- Hg2Zn3Te5 (P3221): r2SCAN+rVV10 average volume per atom 27.5 A^3/atom
- orthorhombic Fe<sub>3</sub>LaBaO<sub>7</sub> (#35): r2SCAN+U ρ 4.99 g/cm³, energy relative to competing phases 48 meV atom⁻¹
- tetragonal In<sub>2</sub>Zr (#141): the RPA on formation and cohesion (on r2SCAN's orbitals) cohesive energy in the random-phase approximation 4.00 eV atom⁻¹
- Ni2SnO5 (C2/c): r2SCAN+U+rVV10 (remark: the magnetic order is undecided) magnetization M 0.25 μB/atom
- trigonal FeTiAs<sub>2</sub> (#164): r2SCAN formation energy per atom -0.36 eV atom⁻¹
- hexagonal Ti<sub>3</sub>FeN<sub>2</sub> (#194), double counting: following, bands: pbesol, kelvin: 600: PBEsol+DMFT at 600 K minimum of the magnetic-ion character at the VBM and at the CBM (DMFT, 0 if gapless or if the gap is set by a wide band) 0.00 %
- monoclinic Zr<sub>4</sub>Y<sub>2</sub>O<sub>11</sub> (#9): r2SCAN ρ 5.75 g/cm³, energy relative to competing phases -8 meV atom⁻¹, E<sub>coh</sub> 7.47 eV atom⁻¹ [observed: Zr0.8Y0.4O2.2 (alloy, cubic, Fm-3m): density = 5.75 g/cm³ (single crystal, 298 K)]
- cubic AsTeBr (#216): HSE06 calculated minimum direct band gap 1.77 eV
- HfNi4As4 (P21/m): r2SCAN+rVV10 average volume per atom 14.9 A^3/atom
- orthorhombic BaTe<sub>2</sub>O<sub>7</sub> (#63): DD-RSH-CAM with spin-orbit coupling calculated energy gap 4.28 eV
- cubic MoCo<sub>3</sub>Zn<sub>2</sub>S<sub>8</sub> (#215): r2SCAN magnetization M 0.00 μB/atom
- monoclinic RuBi<sub>2</sub>O<sub>5</sub> (#14): HSE06 calculated minimum direct band gap 1.70 eV
- orthorhombic FeB<sub>2</sub> (#62): r2SCAN calculated energy gap 0.54 eV
- cubic Cd<sub>8</sub>O<sub>7</sub>Te(100) surface (#225): r2SCAN surface formation energy 0.13 J m-2
- HfAl4GeSb (Amm2): r2SCAN formation energy per atom -0.27 eV atom⁻¹
- AuSn2SiAs3 (P1): r2SCAN+rVV10 average volume per atom 23.0 A^3/atom
- hexagonal MnF<sub>2</sub> (#186): r2SCAN+U ρ 4.11 g/cm³ [observed: MnF2 (P42/mnm): density = 3.891 g/cm³ (298 K)]
- ScMn2Si2 (I4/mmm): r2SCAN+rVV10 average volume per atom 14.6 A^3/atom
- Zr2Mn3Au (P63/mmc): r2SCAN K<sub>0</sub> 109 GPa
- trigonal Al<sub>7</sub>Si<sub>4</sub> (#147), NSP calculation: r2SCAN ρ 2.59 g/cm³, E<sub>coh</sub> 3.90 eV atom⁻¹, DOS at the Fermi level 0.312 per eV per atom
- orthorhombic Mn<sub>2</sub>PbF<sub>6</sub> (#31): r2SCAN+U magnetization M 0.00 μB/atom
- monoclinic MoMn<sub>2</sub>F<sub>7</sub>(010) surface (#5): r2SCAN (remark: may be polar) surface formation energy 0.66 J m-2
- orthorhombic Au<sub>2</sub>Ag<sub>6</sub>Te<sub>3</sub>S (#44): r2SCAN+rVV10 average volume per atom 22.9 A^3/atom
- orthorhombic MoInAuS<sub>4</sub> (#29): r2SCAN+rVV10 formation energy per atom -0.45 eV atom⁻¹
- orthorhombic Mg<sub>3</sub>GeO<sub>5</sub> (#51): r2SCAN calculated energy gap 2.46 eV
- monoclinic Ga<sub>2</sub>Be<sub>4</sub>Ge<sub>3</sub>SiN<sub>10</sub> (#4): r2SCANh average volume per atom 9.4 A^3/atom
- rhombohedral HoOCl (#166): r2SCAN+rVV10 (remark: 4f levels left out) calculated energy gap 4.84 eV
- orthorhombic SnLa<sub>2</sub>BaTe<sub>2</sub> (#59): r2SCAN K<sub>0</sub> 42 GPa
- triclinic WScP<sub>2</sub> (#1): r2SCAN+rVV10 magnetization M 0.00 μB/atom
- triclinic Ti<sub>7</sub>LaO<sub>12</sub> (#1): r2SCAN+U magnetization M 0.35 μB/atom
- In3NbS6 (C2/m): r2SCAN+rVV10 maximum magnetic moment on an individual atom 0.44 Bohr magnetons, μ_0M_s 0.00 T, energy advantage of parallel spin alignment over the best alternative arrangement -3 meV per magnetic atom
- monoclinic Cu<sub>3</sub>SrO<sub>3</sub> (#12): r2SCAN formation energy per atom -1.29 eV atom⁻¹